Calculated properties

## Ba4Zn3F14 [P-62m], holes
r2SCAN + SOC results
remark: The holes are so heavy that they may hop rather than move in bands, which the calculation assumes
thermoelectric power at room temperature and a carrier density of 1e+18 cm⁻³: 895 μV/K
thermoelectric power at room temperature and a carrier density of 1e+19 cm⁻³: 697 μV/K
thermoelectric power at room temperature and a carrier density of 1e+20 cm⁻³: 499 μV/K
thermoelectric power at room temperature and a carrier density of 1e+21 cm⁻³: 302 μV/K

## CuHg$_2$AlTe$_4$ [Pmn2$_1$], electrons
HSE06 + SOC results
thermoelectric power at room temperature and a carrier density of 1e+18 cm⁻³: -180 μV/K
thermoelectric power at room temperature and a carrier density of 1e+19 cm⁻³: -59 μV/K
thermoelectric power at room temperature and a carrier density of 1e+20 cm⁻³: -50 μV/K

## SmPdAs [P6$_3$mc], holes
HSE06 hybrid DFT results
thermoelectric power at room temperature and a carrier density of 1e+18 cm⁻³: -15 μV/K
thermoelectric power at room temperature and a carrier density of 1e+19 cm⁻³: -14 μV/K
thermoelectric power at room temperature and a carrier density of 1e+20 cm⁻³: -6 μV/K
thermoelectric power at room temperature and a carrier density of 1e+21 cm⁻³: 11 μV/K

## LaBiS$_3$ [P2$_1$/m], electrons
r2SCAN + SOC results
remark: The undoped crystal's own electrons and holes change the coefficient by 10 μV/K or more up to 10¹⁸ per cm³ at 900 K, and the second set's often at heavier doping and lower temperature too. Those values hang on the gap, and on giving electrons and holes the same relaxation time. r2SCAN usually makes a gap too narrow. HSE06 gives these bands a gap of 1.32 eV
thermoelectric power at room temperature and a carrier density of 1e+18 cm⁻³: -429 μV/K
thermoelectric power at room temperature and a carrier density of 1e+19 cm⁻³: -238 μV/K
thermoelectric power at room temperature and a carrier density of 1e+20 cm⁻³: -94 μV/K
thermoelectric power at room temperature and a carrier density of 1e+21 cm⁻³: -19 μV/K

## Y2Hf2O5S2 [I4/mmm], holes
HSE06 + SOC results
thermoelectric power at room temperature and a carrier density of 1e+18 cm⁻³: 506 μV/K
thermoelectric power at room temperature and a carrier density of 1e+19 cm⁻³: 310 μV/K
thermoelectric power at room temperature and a carrier density of 1e+20 cm⁻³: 137 μV/K
thermoelectric power at room temperature and a carrier density of 1e+21 cm⁻³: 26 μV/K

## AgRhF4 [P21/c], holes
HSE06 + SOC results
thermoelectric power at room temperature and a carrier density of 1e+18 cm⁻³: 629 μV/K
thermoelectric power at room temperature and a carrier density of 1e+19 cm⁻³: 432 μV/K
thermoelectric power at room temperature and a carrier density of 1e+20 cm⁻³: 240 μV/K
thermoelectric power at room temperature and a carrier density of 1e+21 cm⁻³: 87 μV/K

## AgZnAsS$_3$ [Cc], electrons
r2SCAN + SOC results
thermoelectric power at room temperature and a carrier density of 1e+18 cm⁻³: -521 μV/K
thermoelectric power at room temperature and a carrier density of 1e+19 cm⁻³: -332 μV/K
thermoelectric power at room temperature and a carrier density of 1e+20 cm⁻³: -188 μV/K
thermoelectric power at room temperature and a carrier density of 1e+21 cm⁻³: -81 μV/K

## wurtzite CdSe [P6$_3$mc], electrons
HSE06 + SOC results
thermoelectric power at room temperature and a carrier density of 1e+18 cm⁻³: -221 μV/K
thermoelectric power at room temperature and a carrier density of 1e+19 cm⁻³: -75 μV/K

## AgTiF$_5$ [Immm], electrons
HSE06 + SOC results
thermoelectric power at room temperature and a carrier density of 1e+18 cm⁻³: -709 μV/K
thermoelectric power at room temperature and a carrier density of 1e+19 cm⁻³: -511 μV/K
thermoelectric power at room temperature and a carrier density of 1e+20 cm⁻³: -313 μV/K
thermoelectric power at room temperature and a carrier density of 1e+21 cm⁻³: -122 μV/K

## Ba$_3$HfTi$_2$O$_9$ [P$\bar{3}$m1], electrons
HSE06 + SOC results
thermoelectric power at room temperature and a carrier density of 1e+18 cm⁻³: -594 μV/K
thermoelectric power at room temperature and a carrier density of 1e+19 cm⁻³: -398 μV/K
thermoelectric power at room temperature and a carrier density of 1e+20 cm⁻³: -214 μV/K
thermoelectric power at room temperature and a carrier density of 1e+21 cm⁻³: -83 μV/K

## Sb$_4$Te$_3$Se$_3$ [Cm], electrons
HSE06 + SOC results
thermoelectric power at room temperature and a carrier density of 1e+18 cm⁻³: -139 μV/K
thermoelectric power at room temperature and a carrier density of 1e+19 cm⁻³: -83 μV/K
thermoelectric power at room temperature and a carrier density of 1e+20 cm⁻³: -48 μV/K

## K$_2$TiO$_3$ [Cmcm], holes
r2SCAN + SOC results
thermoelectric power at room temperature and a carrier density of 1e+18 cm⁻³: 688 μV/K
thermoelectric power at room temperature and a carrier density of 1e+19 cm⁻³: 491 μV/K
thermoelectric power at room temperature and a carrier density of 1e+20 cm⁻³: 297 μV/K
thermoelectric power at room temperature and a carrier density of 1e+21 cm⁻³: 141 μV/K